Simulation summary

formula; space group; case; functional; remark; result; lab value
HfSnO4; P21/c; (001) surface, 8.1 Å film; MACE-MPA-0 (machine-learned potential); -; surface energy 1.36 J/m2; -
dicobalt arsenide; Pnma; -; PET-OMat-S (machine-learned potential); -; "shear modulus (Hill average) 44.49 GPa; Young's modulus (Hill average) 120.9 GPa; highest zone-centre vibration of the computed cell 316.1 cm⁻¹"; -
cubic perovskite cesium cadmium fluoride; -; neutral Cs-site vacancy, 40 atoms per supercell; PBEsol; doubtful; "net spin moment of the cell 0.229 μB; largest spin moment on one atom 0.008 μB"; -
Ta2O5; Pmmn; -; PBEsol; -; "lattice constant a 3.845 Å; lattice constant b 13.02 Å; lattice constant c 3.867 Å; density 7.584 g/cm³; mean distance to the nearest neighbour 1.931 Å; shortest distance between two atoms 1.903 Å"; Ta2O5 (phase not stated): density 8.2 g/cm³ (printed as specific gravity)